Computed values

Task: estimate the r²SCAN+rVV10 result for C9H6FNO2 (P21/c, no. 14).
Answer: electron effective mass me* at 23° to [101] 8.8 m_e, electron effective mass at 31° from the a axis 10 m_e and me*[010] 29 m_e

Q: What does r²SCAN+rVV10 give for Cl6CsHPt (P1, no. 1)?
A: The effective mass of electrons in the [111] direction is 1.1 m_e, the electron effective mass me* at 15° to [01−1] is 3.2 m_e and the electron effective mass me* at 22° to [1−1−1] is 4.6 m_e.

Task: estimate the r²SCAN+rVV10 result for K2HfSe3 (C2/m).
Answer: electron effective mass m* parallel to the reciprocal axis a* 0.96 m_e, electron effective mass along c 1.6 m_e and me*[010] 1.8 m_e

Q: What does r²SCAN+rVV10 give for C22H28Cl6O2Sn2 (P-1, no. 2)?
A: The effective mass of conduction electrons along a direction inclined 14° to the reciprocal lattice vector a* is 1.5 m_e, the effective mass of electrons at an angle of 17° to the crystallographic b axis is 2.3 m_e and the electron effective mass at 8° from the c axis is 12 m_e.

Task: estimate the r²SCAN+rVV10 result for C12H9ClMnN8 (P-1, no. 2).
Answer: electron effective mass me* at 11° to [111] 9.0 m_e and electron effective mass me* at 24° to [11−1] 23 m_e

Q: What does r2SCAN meta-GGA give for Cs3O(NO2) (I4cm)?
A: The me* in the ab plane is 16 m_e and the electron effective mass along c is 31 m_e.

Task: estimate the r2SCAN meta-GGA result for IK2O6Rb3 (C2/m, no. 12).
Answer: electron effective mass along a direction 7° from the reciprocal axis c* 0.46 m_e, electron effective mass at 7° from the a axis 0.49 m_e and me*[010] 0.53 m_e

Task: estimate the r²SCAN+U result for F8NiPt2 (C2/m, no. 12).
Answer: electron effective mass along c 0.66 m_e and electron effective mass m* parallel to the reciprocal axis a* 15 m_e